Computed values

formula  symmetry  case  functional  result
monoclinic Mo$_5$Nb  #12  -  r2SCAN+SOC  density of states within about 0.2 eV of the Fermi level 0.494 states/eV per atom
In2SeS  Pmn21  sheet, 2 layers  HSE06+D3  calculated smallest direct gap 2.087 eV